* Al7BN8 (#8), iron interstitial (Fe_i), an ordered alloy: HSE d_min(Fe–N), q = +3 1.84 Å, d_min(Fe–N), q = +2 1.86 Å, d_min(Fe–N), q = +1 1.86 Å, d_min(Fe–B), q = 0 1.68 Å, d_min(Fe–B), q = -1 1.74 Å, d_min(Fe–B), q = -2 1.81 Å